Simulation summary

formula, case, method, remark, electronic energy of the product complex relative to the separated reactants [kJ/mol]
"aqueous cleavage of the Ge-Si bond of Ge(OH)2-Si on an edge of a ten-atom cage cut from silicon and capped with H, as on a (100) face, with Si elsewhere (a cluster model of SiGe) by HF2⁻", "associative pathway, 3 additional explicit waters, etchant concentration 1 mol/L", ωB97M-V/SMD//B3LYP-D4, this method missed its lab check, -57.8